DFT results

With DFT-HSE06, we obtain for Co4ZrTaSi4 (cobalt zirconium tantalum silicide) in Cmmm ((001)-plane biaxial strain: -0.8%) a cell volume per atom of 12.5 A^3/atom.

With r²SCAN+D3(BJ), we obtain for Cd3ZnSTe3 in R3m (+3% biaxial strain in the (11-20) plane) a cell volume per atom of 31.5 A^3/atom.

With PBEsol+D3(BJ)+SOC, we obtain for Ga3Al2As5 in I-4m2 a cell volume per atom of 22.1 A^3/atom.

With PET-OMat-S (machine-learned potential), we obtain for YNi4Si (yttrium nickel silicide) in Cmmm a cell volume per atom of 13.6 A^3/atom.